TlBiF6 in Fm-3m, No. 225 (uniaxially strained by -2.4% along [001]) was studied in r2SCAN, where its cell volume per atom equals 21.2 Å³ per atom.
ScO2 in C2/m, No. 12 was studied in vdW-DF2, where its cell volume per atom equals 11.3 Å³ per atom.
Within HSE06, ZnMg5S2Te4 in P3m1, No. 156 is found to have a cell volume per atom of 29.0 Å³ per atom.
Within r2SCAN, Al3AuTi4 in P4/mmm, No. 123 is found to have a cell volume per atom of 16.2 Å³ per atom.
Within PBEsol, RuMg2H6 in Fm-3m, No. 225 (at 12 GPa) is found to have a cell volume per atom of 7.0 Å³ per atom.
Within r2SCAN+D3(BJ), C14H12N2S4 in P-1, No. 2 (at 2 GPa) is found to have a cell volume per atom of 9.9 Å³ per atom.
Within HSE06, Zn3Be2S5 in R3m, No. 160 (uniaxially strained by +1.2% along [0001]) is found to have a cell volume per atom of 17.7 Å³ per atom.
Yb3NaK2S6 in C2/m, No. 12 was studied in HSE06, where its cell volume per atom equals 25.0 Å³ per atom.